When the gas-phase reaction Mo(OiPr)4 → Mo(OiPr)3 + OiPr is calculated with PBE0-D3(BJ) (remark: a ground state's spin is unsure), the Mo-O distance to the leaving ligand in the reactant is 1.925 Å, the total Wiberg-Mayer bond order to the leaving ligand is 0.88, the relaxed force constant of the bond that breaks is 321 N/m, the Bader charge on the leaving ligand in the reactant is -0.56 e and the electronic dissociation energy to unrelaxed fragments is 348 kJ/mol. When the gas-phase reaction MoOBr3 → MoBr3 + O is calculated with PBE0-D3(BJ), the Mo-O distance to the leaving ligand in the reactant is 1.641 Å, the total Wiberg-Mayer bond order to the leaving ligand is 2.02, the relaxed force constant of the bond that breaks is 911 N/m, the Bader charge on the leaving ligand in the reactant is -0.73 e and the electronic dissociation energy to unrelaxed fragments is 610 kJ/mol.